| compound | case | method | remark | result |
|---|---|---|---|---|
| reaction Ru(Me-amd)2(CO)2* + O* → Ru(CH3NC(CH3)NCH2)(Me-amd)(CO)2* + OH* on Ru(10-15) | Me-amd: N,N'-dimethylacetamidinate | harmonic transition-state theory on rev-vdW-DF2 | this method missed its lab check on barriers | base-10 logarithm of the per-site forward rate constant in s⁻¹ at 200 °C and unit coverages -6.1; base-10 logarithm of the per-site forward rate constant in s⁻¹ at 300 °C and unit coverages -2.7; base-10 logarithm of the per-site forward rate constant in s⁻¹ at 400 °C and unit coverages -0.3; log₁₀(k_−1/s⁻¹), reverse step, per site with θ = 1 for each reacting adsorbate, T = 300 °C -3.5 |
| reaction Mo(C6H6)* + O* → Mo* + cyclo[CH(O)CHCHCHCHCH]* on Mo(321) | - | harmonic transition-state theory on optB88-vdW//rev-vdW-DF2 | the same calculation in rev-vdW-DF2 missed its lab check on barriers; the barrier may be far too high, as the path may not begin at the reactant's lowest pose; only an estimate, as no saddle converged | base-10 logarithm of the per-site forward rate constant in s⁻¹ at 200 °C and unit coverages -12.6; base-10 logarithm of the per-site forward rate constant in s⁻¹ at 300 °C and unit coverages -8.0; base-10 logarithm of the per-site forward rate constant in s⁻¹ at 400 °C and unit coverages -4.8; log₁₀(k_−1/s⁻¹), reverse step, per site with θ = 1 for each reacting adsorbate, T = 300 °C 7.4 |
| surface reaction SiCH₃* + H* → CH₄* + Si* on the Co/Si-terminated CoSi(100) surface | - | harmonic transition-state theory on optB88-vdW//rev-vdW-DF2 | the same calculation in rev-vdW-DF2 missed its lab check on barriers | base-10 logarithm of the per-site forward rate constant in s⁻¹ at 200 °C and unit coverages -3.8; base-10 logarithm of the per-site forward rate constant in s⁻¹ at 300 °C and unit coverages -0.8; base-10 logarithm of the per-site forward rate constant in s⁻¹ at 400 °C and unit coverages 1.4; log₁₀(k_−1/s⁻¹), reverse step, per site with θ = 1 for each reacting adsorbate, T = 300 °C -1.9 |
| splitting of SiH₃SiH₂* into co-products SiH₃* and SiH₂* on the (110) face of tungsten | - | harmonic transition-state theory on rev-vdW-DF2 | this method missed its lab check on barriers; an adsorbate has partly split; the path may rise further; the barrier may be far too high, as the path may not begin at the reactant's lowest pose; only an estimate, as no saddle converged; further bonds break past the saddle | log10(kf/s⁻¹) at 200 °C -9.0; log10(kf/s⁻¹) at 300 °C -5.0; log10(kf/s⁻¹) at 400 °C -2.2 |
| reaction AlH3(N(CH3)3)* → AlH3* + N(CH3)3* on Al/Ni-terminated NiAl(110) precovered with 1.2 acac per nm² | 1.64 nm² cell, acac: acetylacetonate | harmonic transition-state theory on rev-vdW-DF2 | this method missed its lab check on clean surfaces' barriers; only an estimate, as no saddle converged; may be too fast, as any rise to the separated fragments isn't counted | log10(kf/s⁻¹) at 200 °C 6.2; log10(kf/s⁻¹) at 300 °C 7.5; log10(kf/s⁻¹) at 400 °C 8.4; log10 of the reactive sticking probability at 300 °C, assuming no blocking by the layer 0.0 |
| conversion of adsorbed C₂H₄ and adsorbed oxygen into adsorbed CH₂CH and adsorbed OH on Ir(111) | - | harmonic transition-state theory on RPBE//rev-vdW-DF2 | - | base-10 logarithm of the per-site forward rate constant in s⁻¹ at 200 °C and unit coverages 0.2; base-10 logarithm of the per-site forward rate constant in s⁻¹ at 300 °C and unit coverages 2.4; base-10 logarithm of the per-site forward rate constant in s⁻¹ at 400 °C and unit coverages 3.9; log₁₀(k_−1/s⁻¹), reverse step, per site with θ = 1 for each reacting adsorbate, T = 300 °C 3.6 |
| reaction AlH3* + CuCl* → AlH3Cl* + Cu* on Cu(111) | - | harmonic transition-state theory on optB88-vdW//rev-vdW-DF2 | the same calculation in rev-vdW-DF2 missed its lab check on barriers; a lower path, on which other bonds change too, may exist; further bonds break past the saddle | base-10 logarithm of the per-site forward rate constant in s⁻¹ at 200 °C and unit coverages 10.2; base-10 logarithm of the per-site forward rate constant in s⁻¹ at 300 °C and unit coverages 10.6; base-10 logarithm of the per-site forward rate constant in s⁻¹ at 400 °C and unit coverages 10.9; log₁₀(k_−1/s⁻¹), reverse step, per site with θ = 1 for each reacting adsorbate, T = 300 °C 7.6 |
| decomposition of CHOH* into COH* and H* over Ni/Si-terminated NiSi(010) (lattice constants ordered b < a < c) | - | harmonic transition-state theory on r2SCAN+rVV10//rev-vdW-DF2 | the same calculation in rev-vdW-DF2 missed its lab check on barriers | log10(kf/s⁻¹) at 200 °C 3.5; log10(kf/s⁻¹) at 300 °C 5.3; log10(kf/s⁻¹) at 400 °C 6.6; log₁₀(k_−1/s⁻¹), reverse step, per site with θ = 1 for each reacting adsorbate, T = 300 °C 6.3 |
| NH₂N(ads) → NHN(ads) + H(ads) on the Ni(111) surface | - | harmonic transition-state theory on rev-vdW-DF2 | this method missed its lab check on barriers | log10(kf/s⁻¹) at 200 °C 1.9; log10(kf/s⁻¹) at 300 °C 3.7; log10(kf/s⁻¹) at 400 °C 5.1; log₁₀(k_−1/s⁻¹), reverse step, per site with θ = 1 for each reacting adsorbate, T = 300 °C 3.8 |
| the reaction CH3OH* → CH2OH* + H* on Si-terminated tetragonal MoSi2(112) | - | harmonic transition-state theory on RPBE//rev-vdW-DF2 | - | log10(kf/s⁻¹) at 200 °C -3.5; log10(kf/s⁻¹) at 300 °C -0.7; log10(kf/s⁻¹) at 400 °C 1.3; log₁₀(k_−1/s⁻¹), reverse step, per site with θ = 1 for each reacting adsorbate, T = 300 °C -5.1; log10 of the reactive sticking probability at 300 °C -15.7 |
| conversion of adsorbed Rh(CH₂CHCH₂)(CO)₂ and adsorbed oxygen into adsorbed Rh(CH₂CHCH₂)(CO) and adsorbed CO₂ on Rh(211) | - | harmonic transition-state theory on r2SCAN+rVV10//rev-vdW-DF2 | the same calculation in rev-vdW-DF2 missed its lab check on barriers; the saddle is only one stage's, and another may be higher; DFT didn't follow the whole path; the slab's lower magnetic state isn't used | base-10 logarithm of the per-site forward rate constant in s⁻¹ at 200 °C and unit coverages -3.7; base-10 logarithm of the per-site forward rate constant in s⁻¹ at 300 °C and unit coverages -0.8; base-10 logarithm of the per-site forward rate constant in s⁻¹ at 400 °C and unit coverages 1.2; log₁₀(k_−1/s⁻¹), reverse step, per site with θ = 1 for each reacting adsorbate, T = 300 °C 0.5 |
| surface decomposition of Al(CH₃)₂ClF* to Al(CH₃)₂Cl* + F* on the Al termination of Al₃Ti(110) | - | harmonic transition-state theory on optB88-vdW//rev-vdW-DF2 | the same calculation in rev-vdW-DF2 missed its lab check on barriers | log10(kf/s⁻¹) at 200 °C 1.6; log10(kf/s⁻¹) at 300 °C 3.7; log10(kf/s⁻¹) at 400 °C 5.1 |
| the reaction Ta(CH3)4Cl* → Ta(CH3)3Cl* + CH3* on Al-terminated Al3Ta(110) | - | harmonic transition-state theory on RPBE//rev-vdW-DF2 | the barrier may be too low, as DFT didn't follow the whole path | log10(kf/s⁻¹) at 200 °C 13.0; log10(kf/s⁻¹) at 300 °C 13.1; log10(kf/s⁻¹) at 400 °C 13.1; log₁₀(k_−1/s⁻¹), reverse step, per site with θ = 1 for each reacting adsorbate, T = 300 °C 0.0 |
| the reaction CH3C(CH2)CH2* → tmm* + H* on Mo/N-terminated β-Mo2N(001) | tmm: trimethylenemethane | harmonic transition-state theory on r2SCAN+rVV10//rev-vdW-DF2 | the same calculation in rev-vdW-DF2 missed its lab check on barriers | log10(kf/s⁻¹) at 200 °C 10.4; log10(kf/s⁻¹) at 300 °C 10.8; log10(kf/s⁻¹) at 400 °C 11.1 |
| reaction Ir(acac)(CO)2* + H* → Ir(CO)2* + Hacac* on Al/Ir-terminated IrAl(110) | Hacac: acetylacetone (enol), acac: acetylacetonate | harmonic transition-state theory on optB88-vdW//rev-vdW-DF2 | the same calculation in rev-vdW-DF2 missed its lab check on barriers; the saddle is only one stage's, and another may be higher; DFT didn't follow the whole path | base-10 logarithm of the per-site forward rate constant in s⁻¹ at 200 °C and unit coverages -2.9; base-10 logarithm of the per-site forward rate constant in s⁻¹ at 300 °C and unit coverages -0.3; base-10 logarithm of the per-site forward rate constant in s⁻¹ at 400 °C and unit coverages 1.5; log₁₀(k_−1/s⁻¹), reverse step, per site with θ = 1 for each reacting adsorbate, T = 300 °C 1.3 |
| CH₂CH* → C₂H₂* + H* step on the Al-terminated γ-TiAl(110) slab | - | harmonic transition-state theory on rev-vdW-DF2 | this method missed its lab check on barriers | log10(kf/s⁻¹) at 200 °C 10.4; log10(kf/s⁻¹) at 300 °C 10.9; log10(kf/s⁻¹) at 400 °C 11.2; log₁₀(k_−1/s⁻¹), reverse step, per site with θ = 1 for each reacting adsorbate, T = 300 °C 4.7 |
| the reaction TiNI2* → TiI2* + N* on N/Ti-terminated TiN(100) | - | harmonic transition-state theory on optB88-vdW//rev-vdW-DF2 | the same calculation in rev-vdW-DF2 missed its lab check on barriers; a much lower path may exist | log10(kf/s⁻¹) at 200 °C -24.7; log10(kf/s⁻¹) at 300 °C -18.2; log10(kf/s⁻¹) at 400 °C -13.6; log₁₀(k_−1/s⁻¹), reverse step, per site with θ = 1 for each reacting adsorbate, T = 300 °C 7.0 |
| elementary step SiF₂I* → SiF₂* + I* on the Si-terminated (011) surface of IrSi (axes b < a < c) | - | harmonic transition-state theory on optB88-vdW//rev-vdW-DF2 | the same calculation in rev-vdW-DF2 missed its lab check on barriers | log10(kf/s⁻¹) at 200 °C 11.4; log10(kf/s⁻¹) at 300 °C 11.5; log10(kf/s⁻¹) at 400 °C 11.6; log₁₀(k_−1/s⁻¹), reverse step, per site with θ = 1 for each reacting adsorbate, T = 300 °C 7.1 |
| cyclo[CH₂CH₂CH₂CH₂CH]* → cyclo[CH₂CH₂CH₂CHCH]* + H* on the Si-terminated (110) surface of Mo₃Si | - | harmonic transition-state theory on rev-vdW-DF2 | this method missed its lab check on barriers | log10(kf/s⁻¹) at 200 °C 2.5; log10(kf/s⁻¹) at 300 °C 4.3; log10(kf/s⁻¹) at 400 °C 5.6; log₁₀(k_−1/s⁻¹), reverse step, per site with θ = 1 for each reacting adsorbate, T = 300 °C 9.6 |
| reaction Ru(C6H6)* → Ru(cyclo[CCHCHCHCHCH])* + H* on Ru/Si-terminated CsCl-type RuSi(110) | - | harmonic transition-state theory on rev-vdW-DF2 | this method missed its lab check on barriers | log10(kf/s⁻¹) at 200 °C -4.2; log10(kf/s⁻¹) at 300 °C -1.3; log10(kf/s⁻¹) at 400 °C 0.7; log₁₀(k_−1/s⁻¹), reverse step, per site with θ = 1 for each reacting adsorbate, T = 300 °C 9.3 |
| HN(CH₃)₂* dissociation to CH₃NHCH₂* + H* on the CoAl(110) surface exposing both Al and Co | - | harmonic transition-state theory on rev-vdW-DF2 | this method missed its lab check on barriers | log10(kf/s⁻¹) at 200 °C 7.2; log10(kf/s⁻¹) at 300 °C 8.2; log10(kf/s⁻¹) at 400 °C 8.9; log₁₀(k_−1/s⁻¹), reverse step, per site with θ = 1 for each reacting adsorbate, T = 300 °C 3.7; log10 of the reactive sticking probability at 300 °C -0.4 |
| reaction Nb(CH₃)₃Cl₂* + Si* → Nb(CH₃)₃Cl* + SiCl* on Si-terminated NbSi₂(101̄2) | - | harmonic transition-state theory on rev-vdW-DF2 | this method missed its lab check on barriers; the saddle has no imaginary mode on a rigid slab | base-10 logarithm of the per-site forward rate constant in s⁻¹ at 200 °C and unit coverages 7.2; base-10 logarithm of the per-site forward rate constant in s⁻¹ at 300 °C and unit coverages 8.1; base-10 logarithm of the per-site forward rate constant in s⁻¹ at 400 °C and unit coverages 8.7; log₁₀(k_−1/s⁻¹), reverse step, per site with θ = 1 for each reacting adsorbate, T = 300 °C 1.8 |
| the reaction SiBr* → Br* + Si* on Si-terminated C49-TiSi2(021) (axes a < c < b) | - | harmonic transition-state theory on optB88-vdW//rev-vdW-DF2 | the same calculation in rev-vdW-DF2 missed its lab check on barriers | log10(kf/s⁻¹) at 200 °C 6.3; log10(kf/s⁻¹) at 300 °C 7.3; log10(kf/s⁻¹) at 400 °C 8.1; log₁₀(k_−1/s⁻¹), reverse step, per site with θ = 1 for each reacting adsorbate, T = 300 °C 4.9 |
| reaction Rh(CH3NC(CH2)NCH3)* → Rh* + CH3NC(CH2)NCH3* on Si-terminated MnP-type RhSi(011) (axes b < a < c) | - | harmonic transition-state theory on optB88-vdW//rev-vdW-DF2 | the same calculation in rev-vdW-DF2 missed its lab check on barriers; no saddle was found on the path | log10(kf/s⁻¹) at 200 °C 2.7; log10(kf/s⁻¹) at 300 °C 4.8; log10(kf/s⁻¹) at 400 °C 6.3; log₁₀(k_−1/s⁻¹), reverse step, per site with θ = 1 for each reacting adsorbate, T = 300 °C 10.4 |
| the reaction ZrCpCl* → ZrCl* + (Cp)* on Si-terminated ZrSi2(021) (axes c < a < b) | - | harmonic transition-state theory on RPBE//rev-vdW-DF2 | DFT didn't follow the whole path | log10(kf/s⁻¹) at 200 °C -3.5; log10(kf/s⁻¹) at 300 °C -0.4; log10(kf/s⁻¹) at 400 °C 1.7; log₁₀(k_−1/s⁻¹), reverse step, per site with θ = 1 for each reacting adsorbate, T = 300 °C 7.8 |
| the reaction NH* → H* + N* on Si-terminated TaSi2(10-12) | - | harmonic transition-state theory on rev-vdW-DF2 | this method missed its lab check on barriers; the surface itself rearranges | log10(kf/s⁻¹) at 200 °C -0.7; log10(kf/s⁻¹) at 300 °C 1.7; log10(kf/s⁻¹) at 400 °C 3.4; log₁₀(k_−1/s⁻¹), reverse step, per site with θ = 1 for each reacting adsorbate, T = 300 °C 2.6 |